First-principles data

Formula, Case, Theory, Remark, Result
Si vacancy on Si-terminated fluorite CoSi2(311), "bulk-truncated surface, most stable termination", r2SCAN, not checked against measurements; this ideal face wouldn't be stable in equilibrium, "magnitude of the imaginary frequency at the saddle point, along [0-11] 0.7 THz"
adatom of palladium on the Pd–Si-terminated (10-10) facet of Pd2Si in the Fe2P structure, "bulk-truncated surface, most stable termination", r2SCAN, "not checked against measurements; the crystal distorts easily, so it may depend on the cell", "magnitude of the imaginary frequency at the saddle point, along [001] 0.8 THz"